Computed values

We ran HSE06 on a Co dopant on a Sn site in cassiterite (stannic oxide) (net magnetization 1 μB (q = 0), 2 μB (q = -1), metastable geometry for q = -1) (remark: a lower electronic state was found; such values missed their lab check) and found that its relaxation energy (charge 0, from the geometry of charge -1) is 0.86 eV, its Huang Rhys factor (charge 0, from the geometry of charge -1) is 16, its effective phonon energy (charge 0, along the 0/-1 configuration coordinate) is 45 meV, its relaxation energy (charge -1, from the geometry of charge 0) is 0.97 eV, its Huang Rhys factor (charge -1, from the geometry of charge 0) is 18 and its effective phonon energy (charge -1, along the 0/-1 configuration coordinate) is 46 meV.
When Mn on Ga's site next to a vacancy of N in wurtzite GaN in P63mc (net spin 5 μB at charge 0 and 4 μB at charge -1) is calculated with HISS (remark: such values missed their lab check), the relaxation energy (charge 0, from the geometry of charge -1) is 0.81 eV, the Huang Rhys factor (charge 0, from the geometry of charge -1) is 28, the effective phonon energy (charge 0, along the 0/-1 configuration coordinate) is 25 meV, the relaxation energy (charge -1, from the geometry of charge 0) is 0.78 eV, the Huang Rhys factor (charge -1, from the geometry of charge 0) is 25 and the effective phonon energy (charge -1, along the 0/-1 configuration coordinate) is 27 meV.
We ran r²SCAN on Pt on Al's site in wurtzite AlN in P63mc (net spin 2 μB at charge +1 and 3 μB at charge 0) (remark: such values missed their lab check) and found that its relaxation energy (charge +1, from the geometry of charge 0) is 0.66 eV, its Huang Rhys factor (charge +1, from the geometry of charge 0) is 24, its effective phonon energy (charge +1, along the +1/0 configuration coordinate) is 21 meV, its relaxation energy (charge 0, from the geometry of charge +1) is 0.79 eV, its Huang Rhys factor (charge 0, from the geometry of charge +1) is 27 and its effective phonon energy (charge 0, along the +1/0 configuration coordinate) is 23 meV.
When a Ga vacancy in gallium(III) phosphide (GaP) (net magnetization 3 μB (q = 0), 2 μB (q = -1)) is calculated with DD-r2SCAN (remark: the spin is unsure; such values missed their lab check), the relaxation energy (charge 0, from the geometry of charge -1) is 0.22 eV, the Huang Rhys factor (charge 0, from the geometry of charge -1) is 15, the effective phonon energy (charge 0, along the 0/-1 configuration coordinate) is 14 meV, the relaxation energy (charge -1, from the geometry of charge 0) is 0.30 eV, the Huang Rhys factor (charge -1, from the geometry of charge 0) is 17 and the effective phonon energy (charge -1, along the 0/-1 configuration coordinate) is 16 meV.
When an Au dopant on a Zr site in monoclinic zirconium oxide (net magnetization 0 μB (q = -1), 1 μB (q = -2)) is calculated with HSE06 (remark: such values missed their lab check), the relaxation energy (charge -1, from the geometry of charge -2) is 1.32 eV, the Huang Rhys factor (charge -1, from the geometry of charge -2) is 26, the effective phonon energy (charge -1, along the -1/-2 configuration coordinate) is 45 meV, the relaxation energy (charge -2, from the geometry of charge -1) is 1.34 eV, the Huang Rhys factor (charge -2, from the geometry of charge -1) is 30 and the effective phonon energy (charge -2, along the -1/-2 configuration coordinate) is 40 meV.
When a C dopant on a Si site paired with a C dopant on a Si site in β-trisilicon tetranitride (net magnetization 0 μB (q = 0), 1 μB (q = -1), metastable geometry for q = 0) is calculated with r²SCAN (remark: one charge is never the lowest (negative U); the pair isn't bound at some charges; such values missed their lab check), the relaxation energy (charge 0, from the geometry of charge -1) is 0.86 eV, the Huang Rhys factor (charge 0, from the geometry of charge -1) is 9.7, the effective phonon energy (charge 0, along the 0/-1 configuration coordinate) is 81 meV, the relaxation energy (charge -1, from the geometry of charge 0) is 0.80 eV, the Huang Rhys factor (charge -1, from the geometry of charge 0) is 9.4 and the effective phonon energy (charge -1, along the 0/-1 configuration coordinate) is 77 meV.
We ran DD-r2SCAN on Ag on Si's site in 3C-SiC in F-43m (net spin 3 μB at charge 0 and 2 μB at charge -1) (remark: the spin is unsure; such values missed their lab check) and found that its relaxation energy (charge 0, from the geometry of charge -1) is 0.26 eV, its Huang Rhys factor (charge 0, from the geometry of charge -1) is 3.9, its effective phonon energy (charge 0, along the 0/-1 configuration coordinate) is 55 meV, its relaxation energy (charge -1, from the geometry of charge 0) is 0.26 eV, its Huang Rhys factor (charge -1, from the geometry of charge 0) is 3.9 and its effective phonon energy (charge -1, along the 0/-1 configuration coordinate) is 57 meV.
We ran r²SCAN on P on Si's site next to interstitial H in α-quartz SiO2 in P3221 (net spin 1 μB at charge -1 and 0 μB at charge -2, in a metastable form at charge -2) (remark: one charge is never the lowest (negative U); the pair isn't bound at some charges; such values missed their lab check) and found that its relaxation energy (charge -1, from the geometry of charge -2) is 2.36 eV.